Computed values

Crystal & Space group & Method & Remark & Formation energy per atom [eV/atom] \\
\hline
Si$_5$Sn$_2$ & No. 160 & GGA-PBEsol & - & 0.15 \\
IrNi$_2$ & No. 140 & DFT-LDA & doubtful: it includes the strain energy of another functional's geometry & 0.49 \\
antiperovskite CTlY$_3$ & - & PET-OMat-S (machine-learned potential) & - & -0.54 \\
FeLaSn$_2$ & No. 63 & GGA-PBE & - & -0.35 \\
HfN$_5$V$_4$ & No. 87 & r²SCAN & - & -1.38 \\
HfO$_6$V$_2$ & No. 21 & r²SCAN & doubtful: it includes the strain energy of another functional's geometry & -2.84 \\
Au$_4$C$_3$ & No. 166 & RPBE & doubtful: it includes the strain energy of another functional's geometry & 1.56 \\
Ca$_2$CdGe & No. 69 & GGA-PBE & - & -0.47 \\
Mn2AsCl & P4mm & DFT-LDA & doubtful: it includes the strain energy of another functional's geometry & -0.16 \\
GeMgNSb & No. 156 & MACE-MPA-0 (machine-learned potential) & - & -0.22 \\
MoS$_8$WZr$_2$ & No. 6 & DFT-LDA & doubtful: it includes the strain energy of another functional's geometry & -1.29 \\
Li$_7$Pb$_2$ & No. 65 & AM05 & - & -0.29 \\